Computed values

[r2SCAN] Ba3MgGe2 (Ibam): Ba phonon band center = 73 cm⁻¹, Mg phonon band center = 186 cm⁻¹, Ge phonon band center = 112 cm⁻¹
[r2SCAN] monoclinic Y5Pt2O12 (No. 12): arithmetic mean of the phonon frequencies = 343 cm⁻¹, Debye temperature from the first moment of the phonon density of states = 657 K, width of the largest phonon bandgap = 0 cm⁻¹, ZPE = 63.7 meV atom⁻¹, cv at 298 K = 0.361 kJ/(kg K)
[r2SCAN+rVV10] cubic Tl2PtCl6 (thallium chloroplatinate) (No. 225): Tl phonon band center = 38 cm⁻¹, Pt phonon band center = 155 cm⁻¹, Cl phonon band center = 186 cm⁻¹
[r2SCAN+rVV10] monoclinic CuGaTeSe (No. 9): Cu phonon band center = 127 cm⁻¹, Ga phonon band center = 168 cm⁻¹, Te phonon band center = 124 cm⁻¹, Se phonon band center = 161 cm⁻¹
[r2SCAN+rVV10] Rb4CdCl6 (R-3c): Rb phonon band center = 75 cm⁻¹, Cd phonon band center = 102 cm⁻¹, Cl phonon band center = 139 cm⁻¹
[r2SCAN] orthorhombic Sr4AlRuO8 (No. 65): Sr phonon band center = 145 cm⁻¹, Al phonon band center = 387 cm⁻¹, Ru phonon band center = 281 cm⁻¹, O phonon band center = 400 cm⁻¹
[r2SCAN+rVV10] trigonal SnP2O6F2 (No. 147): Sn phonon band center = 212 cm⁻¹, P phonon band center = 663 cm⁻¹, O phonon band center = 533 cm⁻¹, F phonon band center = 380 cm⁻¹
[r2SCAN] CuBS2 (I-42d): Cu phonon band center = 139 cm⁻¹, B phonon band center = 561 cm⁻¹, S phonon band center = 330 cm⁻¹
[r2SCAN] BaSrRhO3 (C2/m): Ba phonon band center = 106 cm⁻¹, Sr phonon band center = 139 cm⁻¹, Rh phonon band center = 189 cm⁻¹, O phonon band center = 348 cm⁻¹
[r2SCAN+rVV10] tetragonal Ga2AlSb3 (No. 119): Ga phonon band center = 164 cm⁻¹, Al phonon band center = 284 cm⁻¹, Sb phonon band center = 126 cm⁻¹
[r2SCAN+rVV10] Ba4GeP4 (P-43n): Ba phonon band center = 81 cm⁻¹, Ge phonon band center = 186 cm⁻¹, P phonon band center = 205 cm⁻¹
[r2SCAN+U] ZnNi9O10 (P-1): Zn phonon band center = 184 cm⁻¹, Ni phonon band center = 230 cm⁻¹, O phonon band center = 413 cm⁻¹
[r2SCAN] Ni2VAl (Fm-3m): Ni phonon band center = 125 cm⁻¹, V phonon band center = 227 cm⁻¹, Al phonon band center = 311 cm⁻¹
[r2SCAN+U] Al2V2O7 (C2/c): Al phonon band center = 430 cm⁻¹, V phonon band center = 345 cm⁻¹, O phonon band center = 464 cm⁻¹
[r2SCAN+rVV10] monoclinic Ba2Se3 (No. 12): Ba phonon band center = 83 cm⁻¹, Se phonon band center = 110 cm⁻¹
[r2SCAN] monoclinic Na2CuF4 (No. 14): Na phonon band center = 200 cm⁻¹, Cu phonon band center = 215 cm⁻¹, F phonon band center = 274 cm⁻¹